Computed values

Calculations on PdNb$_{2}$ [P4/nmm] with r2SCAN (remark: doubtful) yield a ρ$_{0λ}$ along c of 15.72 10⁻¹⁶ Ω m².

Calculations on K2Ca2SbAs [P4mm] with PBEsol yield a V/N of 35.2 Å³ per atom.

With HLE16, we obtain for BiCa$_{4}$Te$_{2}$I [I4/mmm] a mean electronic dielectric constant ε$_{∞}$ of 6.254 and a static refractive index n(0) averaged over directions of 2.501.

Calculations on Cd$_{3}$PbSe$_{3}$Te [Pmm2] with r2SCAN yield a lattice parameter a of 4.479 Å, a cell length b of 9.154 Å, a unit cell dimension c of 6.440 Å, a crystal density of 5.716 g/cm^3, an avg. NN distance r$_{NN}$ of 2.716 Å and a shortest Se–neighbor distance in the first coordination shell of 2.647 Å.

With PBEsol, we obtain for Ba$_{4}$SbICl$_{4}$ [Cm] (uniaxial strain ∥ [010]: +1.5%) an elastic strain energy of 0.686 meV atom⁻¹ and an applied uniaxial stress (σ > 0 for tension) of 0.395 GPa.

Calculations on Cu2Al [Cmmm] with PBEsol yield a V/N of 12.3 Å³ per atom.

With PBEsol, we obtain for WNbCrN$_{3}$ [P3m1] (remark: not the ground state; doubtful; without LO-TO splitting) an ω$_{max}$(Γ) of 598 cm-1.

Calculations on CoIrSc$_{2}$ [Fm-3m] with LAK yield a density of states within about 0.2 eV of the Fermi energy of 0.290 states/eV per atom, a ⟨v$_{F}$⟩ of 4.314 10⁵ m/s, a DOS spin polarization near E$_{F}$ of -3.76 % and a highest spin moment of any atom of 1.534 Bohr magnetons.

Calculations on CuPd$_{2}$Sc$_{3}$ [P4/mmm] with r2SCAN yield a heat of formation of -0.72 eV/atom.

Calculations on Ga$_{2}$Ti$_{6}$O [Fm-3m] with r2SCAN yield a modulus of rigidity (Hill average) of 60.38 GPa, a Hill Young's modulus E$_{H}$ of 159.2 GPa, an elastic modulus C$_{11}$ of 183.9 GPa, an elastic modulus C$_{12}$ of 126.8 GPa, an elastic modulus C$_{44}$ of 99.16 GPa and a Poisson's ratio ν$_{H}$ in the Hill approximation of 0.318.

With LDA, we obtain for CrTiSi$_{3}$C$_{5}$ [P3m1] a V/N of 10.8 Å³ per atom.

Calculations on nickel(II) stannate [R-3] with HSE06 yield a wavenumber of the lowest-lying optical phonon at the Brillouin zone centre (negative if imaginary) of 149.9 cm-1.

With LDA, we obtain for VMoSe$_{4}$ [P-6m2] a highest spin moment of any atom of 0.313 Bohr magnetons.

Calculations on Sc$_{2}$SeS [R3m] with HSE06 yield a heat of formation of -1.94 eV/atom.

Calculations on Zn$_{4}$S$_{3}$Se [P-4m2] (P = 4 GPa) with r2SCAN yield an ε$_{s}$ of 8.3.

With HSE06, we obtain for Al$_{3}$CuNiPt [P3m1] a B$_{0}$ of 164 GPa.

With PET-OMat-S (machine-learned potential), we obtain for AlInO$_{3}$ [R-3] a B$_{0}$ of 183 GPa.

Calculations on Sn$_{2}$ZrS$_{5}$Se [P3m1] with sX-LDA yield an electron effective mass m* of 0.60 m₀.

With PET-OMat-S (machine-learned potential), we obtain for ZnHgMg$_{2}$SeTe$_{3}$ [Cm] a heat of formation of -0.62 eV/atom.

With BEEF-vdW, we obtain for Ga$_{2}$InB$_{2}$P$_{5}$ [R3m] a V/N of 18.2 Å³ per atom.

Calculations on VLiF$_{6}$ [C2/m] (uniaxial strain ∥ [001]: -2.4%) with r2SCAN yield a longest V–neighbour distance in the first coordination sphere of 1.781 Å and a mean transverse normal strain of 0.189 %.

With LDA, we obtain for TiIr [Cmmm] (-1.5% biaxial strain in the (001) plane) a density of states within about 0.2 eV of the Fermi energy of 0.793 states/eV per atom and a ⟨v$_{F}$⟩ of 3.711 10⁵ m/s.

With r2SCAN+SOC, we obtain for Sn$_{3}$CuBa [I4mm] (remark: doubtful: it includes the strain energy of another functional's geometry) a heat of formation of -0.42 eV/atom.

Calculations on PtTa [R-3m] with SCAN yield a density of states within about 0.2 eV of the Fermi energy of 0.698 states/eV per atom and a ⟨v$_{F}$⟩ of 5.953 10⁵ m/s.